AgPSe in Pnma / HISS+SOC (remark: doubtful) / calculated bandgap energy: 0.3 eV
ScIn2Ga3N6 in P3m1, C at the N position (C_N) (next to 3 Ga and 1 Sc), 1 out of 24 / PBEsol / net μ_spin per cell: 1 μ_B / maximum spin magnetic moment on a single atom: 0.446 μ_B
NaCd4As3 (11-20) in R-3m, 6.7 Å thick / PBEsol / work function: 4.6 eV
Pt9Ge5As in Cmcm, two widely spaced dopants / r2SCAN+SOC / electronic DOS in a window of about ±0.4 eV centered on the Fermi energy: 0.379 states/eV per atom
Rb2YScS4 in P-3m1, (11-20) surface, 7.8 Å film / HSE06 / mean nearest-neighbor separation: 2.713 Å / slab thickness d between the centres of the outermost atoms: 6.941 Å / minimum interatomic distance: 2.427 Å
Mg8YZn4 in I4/mmm, Cd at the Mg position (Cd_Mg) (14-fold site), 1 out of 32 / HSE06 / substitution energy E_sub: -0.1 eV
SbBO3 in P-1 / HSE03 / calculated smallest direct gap: 4.577 eV
Sc2NiIn in P4/mmm, neutral In vacancy defect (Vac_In), 32-atom cell, μi = μi(pure element) / PBEsol / formation enthalpy: 2.1 eV